At the DFT-HSE06 level, Cu₃Se₂Te₂V [Cmm2] shows a theoretical direct gap E_g^dir of 1.54 eV.
According to HSEsol, In₃₁PS₁₆Te₃₂ [Cm] has a theoretical E_gap of 1.2 eV.